Simulation summary

Q: What does r2SCAN give for Pr3Cu4Sn4 (Immm)?
A: The volume is 22.2 Å³/atom.

Q: What does r2SCAN+U+rVV10 give for Tl3CuMn2Cl8 (P-3m1)?
A: The mean electron effective mass is 1.20 m_e.

Task: estimate the r2SCAN result for Ca3Cu3(AsO4)4 (P21/c).
Answer: formation energy -1.80 eV/atom

Task: estimate the r2SCAN result for Fe4Co5 (I4/mmm).
Answer: field gradient Vzz (Fe) 0.60 ×10²¹ V/m² and field gradient's asymmetry (Fe) 0.32

Q: What does r2SCAN give for Y2Pd5Cu5 (Pmmm)?
A: The states at the Fermi level is 0.27 per eV per atom.

Task: estimate the r2SCAN result for Cu2GaTeS2 (Cc).
Answer: resistivity times mean free path along worst axis 31.3 ×10⁻¹⁶ Ω m²

Task: estimate the r2SCAN result for SrLaON (R3m).
Answer: field gradient Vzz (N) 1.41 ×10²¹ V/m², field gradient's asymmetry (N) 0.00, quadrupole coupling size (N) 0.697 MHz and highest NQR line (N) 0.523 MHz

Task: estimate the r2SCAN result for YIr3B2 (P6/mmm).
Answer: elastic constant (C11) 476 GPa, elastic constant (C12) 130 GPa, elastic constant (C13) 206 GPa, elastic constant (C33) 344 GPa and elastic constant (C44) 136 GPa

Task: estimate the r2SCAN result for AlSiO3 (P-31m).
Answer: bulk over shear modulus 1.73, longitudinal sound speed 9.65 km/s, transverse sound speed 5.52 km/s, mean sound speed 6.13 km/s, Debye temperature 827 K and minimum lattice thermal conductivity 2.4 W/(m K)

Task: estimate the r2SCAN+rVV10 result for KTlRuBr6 (P-31c).
Answer: field gradient Vzz (Ru) 0.29 ×10²¹ V/m², field gradient's asymmetry (Ru) 0.00, quadrupole coupling size (Ru) 3.23 MHz, highest NQR line (Ru) 0.970 MHz, field gradient Vzz (Br) -30.3 ×10²¹ V/m² and field gradient's asymmetry (Br) 0.57

Task: estimate the r2SCAN result for TiMoC2 (R-3m).
Answer: mean Bader charge (Ti) 1.79 e, mean Bader charge (Mo) 1.52 e and mean Bader charge (C) -1.65 e

Task: estimate the r2SCAN result for Mg4CrRh5 (P4/mmm).
Answer: nearest neighbours (Cr–Rh) 2.60 Å and nearest neighbours (Mg–Rh) 2.65 Å

Q: What does r2SCAN give for the 119Sn nuclear gamma resonance (NGR) spectrum of LaPtCuSn2 (P21/m)?
A: The mean isomer shift against CaSnO3 or SnO2 is 1.66 mm/s.

Task: estimate the r2SCAN+U result for Ni2Fe3Sn(PO4)6 (R3).
Answer: states at Fermi level with spin-orbit coupling 0.27 per eV per atom

Task: estimate the r2SCAN result for Ti2PdIn (P4/mmm).
Answer: interband ε2 (3 eV) 12 and interband ε2 (5 eV) 14

Q: What does r2SCAN give for Sr2Ni2In (C2/c)?
A: The colour CIELAB (L*) is 79, the colour CIELAB (a*) is 2, the colour CIELAB (b*) is 4 and the colour CIELAB (C*) is 4.